crystal; theory; depth of the first electron [eV]; optical depth of the first electron [eV]; correlation energy U [eV]; binding energy [eV]
3-fold VO beside the dopant in Sn-doped polar HfO2 with Δμ(O) = −3 eV; VASP (HSE06 single points, Freysoldt); 3.30; 4.88; -0.258; 0.129